Simulation summary

[HSE06] IGZO (P2/m, monoclinic), platinum on the gallium site, Ga and Zn ordered in rows, charge 0, spin 1/2, about Cs symmetry, nucleus: Zn with 4 O at 1.98 to 2.01 Å, 3.11 Å from the atom with the most spin, mean of 2 alike (remark: the isotropic part lacks core polarization): ⁶⁷Zn Fermi contact parameter a = -5.88 MHz, b(⁶⁷Zn) (hyperfine convention A∥ = a + 2b) = -0.79 MHz
[HSE06 + one-dimensional multiphonon theory] quartz (silica) (P3221, trigonal), palladium on the silicon site, μ_tot(q = 0) = 2 μB, μ_tot(q = -1) = 1 μB, q = -1 in a metastable atomic configuration (remark: the spin is unsure; a lower state was found; from an extrapolated curve; other routes probably dominate; such values missed their lab check badly, and real capture can be far faster): direct NMP hole capture cross section, 300 K, charge state -1 = 8.4e-21 cm², direct NMP hole capture cross section, 150 K, charge state -1 = 2.4e-21 cm², direct NMP hole capture cross section, 450 K, charge state -1 = 3.7e-20 cm², hole capture coefficient C_p at 300 K by direct multiphonon capture, initial charge state -1 = 4.8e-14 cm³/s, thermal activation energy of σ_p near 300 K, hole capture by the defect in charge state -1 = 0.08 eV